DFT results

Compound  Symmetry  Case  Functional  Remark  Result
fluorinated α-Al2O3(0001), with 10.2 F per nm²  -  ligand transfer F* + AlCl(CH3)2 → CH3* + AlFCl(CH3), which hands CH3 to a top Al atom (originally bonded to 2 O and 2 F), 1.37 nm² cell  HSE06-D3(BJ)//r2SCAN+rVV10  r2SCAN+rVV10 missed its lab check on barriers; a higher saddle may lie on the way; a more strongly bound state lies off this path; the starting site has a lower form  effective barrier including desorption, defined as the largest rise from any state to a later state 1.37 eV
one S atom on freestanding graphene with a single-ring hole passivated by 6 H atoms, one on each rim atom  -  -  RPBE-D3(0) on r2SCAN+rVV10 geometries  barely checked against measurements; a lower state that displaces an atom of the sheet isn't counted  adsorption energy E_ads at the most favourable site (referenced to the free atom, positive means bound) 1.51 eV; ΔE_trap at the deepest site (relative to a pristine-sheet adatom, negative if trapped) -0.90 eV
GaAlSb₂  P4̄m2  Taᵢ defect, ordered alloy  r2SCAN+rVV10  the spin is unsure; a lower state may be missing  number of singly occupied orbitals in the +2 charge state 3; number of singly occupied orbitals in the +1 charge state 2; number of singly occupied orbitals in the 0 charge state 1; local magnetic moment on the Ta atom in charge state +2, within its PAW sphere 1.43 Bohr magnetons; local magnetic moment on the Ta atom in charge state +1, within its PAW sphere 0.98 Bohr magnetons; local magnetic moment on the Ta atom in charge state 0, within its PAW sphere 0.53 Bohr magnetons
the aqueous cleavage of the Si-N bond of SiF3-NHCH3 (a cluster model of SiCN) by HF with H3O⁺  -  3 further explicit waters, etchant at 1 mol/L, its parts already together, associative path  r2SCAN-D4/SMD//B3LYP-D4  this method missed its lab check  Gibbs free energy of the reactant complex relative to the separated reactants at 25 °C 31.5 kJ/mol; Gibbs free energy of the first intermediate (adduct) relative to the separated reactants at 25 °C -31.7 kJ/mol; G(INT2, adduct) − G(separated reactants) at 25 °C -76.5 kJ/mol; G_rel of the 3rd TS (Si–N bond scission with H transfer, T = 25 °C, zero at isolated reactants) -2.3 kJ/mol; relative free energy of the product complex (PC) at 25 °C, with the sum of the isolated reactants set to zero -113.7 kJ/mol
H-terminated Ge(110) (one H per top Ge atom) with 2.2 H per nm² replaced by Br  -  cell area 1.36 nm²  r2SCAN+rVV10  from a provisional projection  initial-state average ICOHP of the back bonds to Ge left unbroken, for surface Ge that gains 1 added Br neighbors -5.32 eV; ICOHP_avg,after of retained Ge–Ge back bonds for surface Ge coordinated by 1 added Br -5.31 eV
Rh  Fm3̄m  argon atoms randomly occupying rhodium lattice sites, 2.9 defects per 100 lattice sites  PBEsol  -  typical d_NN(Ar–Ar) 4.08 angstrom; typical distance d(Ar–Rh) to the closest Rh atom 2.68 angstrom; typical d_NN(Rh–Rh) 2.64 angstrom
bare Ta(110)  -  C atom (in C5O5W; bonded to O and W; one of 2 alike) of reacted W(CO)6 (split into C5O5W (on Ta) and CO (on Ta)), coverage 0.81 per nm²  RPBE ΔSCF on r2SCAN+rVV10 geometries  its lab check passed, but had no case like this; other products may be lower  C 1s binding energy (referenced to the Fermi level, calibrated to one measured line) 285.54 eV
bare (0001)-oriented cobalt surface  -  ordered monolayer of the alcohol C18H38O (R-OH → RO* + ½ H2, R = octadecyl), molecular coverage 3.81 nm⁻², 1 per periodic cell  rev-vdW-DF2  -  number of gauche defects in the tails 0 per cell; mean molecule–substrate bond count 3 per molecule; average distance from the adsorbate's O to the surface Co atoms it is bonded to 1.99 angstrom
α-cristobalite SiO2(101) with 4.9 single silanols per nm²  -  band of the antisymmetric N-C stretch of CH3 bonded to N (mixed with the rock of CH3 bonded to N; the higher in wavenumber of 2 such; one mode per cell) at the reacting site after the step O-SiMe3* + ZrCp(NMe2)3 → O-Zr(C5H5)(NMe2)2* + SiMe3(NMe2) (earlier: SiMe3(NMe2) binds at O-H and loses NMe2 as HNMe2), 1.6 nm² cell  rev-vdW-DF2  the product may have lower forms  avg. bond length (stretching bonds) 1.453 angstrom
the reaction CH3CH2CH2C* → CH3CH2CHC* + H* on Ni/Si-terminated NiSi(010) (axes b < a < c)  -  -  harmonic transition-state theory on rev-vdW-DF2  this method missed its lab check on barriers  log10 k_fwd (s⁻¹) at 200 °C 8.0; log10 k_fwd (s⁻¹) at 300 °C 8.9; log10 k_fwd (s⁻¹) at 400 °C 9.5; log10 of the backward rate constant in site⁻¹ s⁻¹ at 300 °C and unit coverages 6.4
perovskite cell of 8 CaTiO₃ units with co-substitution of 2 Ca by Bi and 2 Ti by Sc  -  single SQS, relaxed to zero stress  r2SCAN+rVV10  not checked against measurements; the perovskite cell's tilts and polarity may come from its cation order  formation energy relative to 0.75 perovskite CaTiO₃ + 0.25 perovskite BiScO₃ 94.0 meV per formula unit
low-density non-crystalline InGaZnO₄ (mass density 4.75 g/cm³)  -  O atom (neighbours Ga at 1.87 Å (which has 4 O), In at 2.11 Å (4 O), In at 2.12 Å (5 O); 3.29 Å from the defect) at an O vacancy (charge 0; the missing O was bonded to 3 In and 1 Ga; nearest metals In at 1.6 Å, In at 2.2 Å, In at 2.5 Å, Ga at 2.6 Å and Zn at 3.4 Å), broadened by 1 eV, energy scale aligned to the experimental peak of ZnO  r2SCAN with a full core hole  such values missed their lab check; a learned potential made the glass  O K-edge absorption onset at a cross section of 0.25 Mb 531.47 eV; intensity-weighted mean energy of the O K-edge absorption (528–548 eV) 538.75 eV; photon energy of the 1st of 3 absorption maxima at the oxygen K edge 534.0 eV; hν at the 2nd of 3 O K-edge absorption maxima 538.6 eV; photon energy at the 3rd of 3 O K-edge absorption maxima 540.6 eV
coherent epitaxial film of Al₀.₂₅Ga₀.₇₅N on the (0001) surface of GaN  -  N vacancy (charge 0; spin moment 1 μB; 1.0 Å into the Al0.25Ga0.75N from the interface at the Ga face (0001) of GaN; nearest its centre are Ga at 1.9 Å, Ga at 1.9 Å and Ga at 1.9 Å) in a stack  PBEsol on HSE06 geometries  atoms' shifts narrowly missed their lab check; one small model of the interface; the alloy is an ordered stand-in  average initial-state Ga 2p BE shift due to the defect for 4 atoms 1.9 Å from its center 0.35 eV; average initial-state N 1s BE shift due to the defect for 5 atoms 3.1 Å from its center 0.14 eV; defect-induced initial-state Al 2p CLS of a single atom at 3.2 Å from the centre of the defect -0.01 eV; average initial-state N 1s BE shift due to the defect for 6 atoms 3.2 Å from its center 0.01 eV; defect-induced initial-state N 1s CLS of a single atom at 3.3 Å from the centre of the defect -0.05 eV
a Si vacancy near the interface of SiO2 on 4H-SiC(1-100)  -  5.5 Å into the 4H-SiC from interface 1, at a site bonded to 4 C  HISS  one site in one model; the defect moves or rebonds away from this site; the same calculation in HSE06 missed its lab check  U_eff (q = +1) 0.92 eV; U_eff (q = 0) -0.10 eV; U_eff (q = -1) 0.69 eV
monoclinic ZrO2  P21/c  Ir on Zr's site, charge +2, spin 3/2, about C1 symmetry, nucleus: Zr with 7 O at 2.04 to 2.25 Å, 3.23 Å from the atom with the most spin  PBEsol on HSE06 geometries  hardly checked against measurements for such a metal; the isotropic part lacks core polarization  ⁹¹Zr anisotropic hyperfine coupling constant b (A∥ = a + 2b) -1.19 MHz
amorphous Ga-Zn-O with Ga:Zn = 1:2  -  Zn atom (bonded to 4 O; 3.82 Å from the defect) at interstitial H (charge -1; as a hydroxyl; nearest metals Zn at 2.4 Å, Zn at 2.4 Å, Ga at 2.5 Å, Zn at 2.9 Å and Zn at 3.1 Å)  r2SCAN  not checked against measurements; a learned potential made the glass; metals trap two of the electrons, and in HSE06 such forms are almost never as stable as charge +1; includes a lasting rearrangement of the glass; without the cell's charged background, about 0.2 eV higher per unit of positive charge; with the core hole its sign may differ  initial-state contribution to the Zn 1s binding energy shift from the average over Zn atoms in the defect-free film 0.40 eV; initial-state ΔBE(Zn 1s) vs. the same atom without the defect 0.07 eV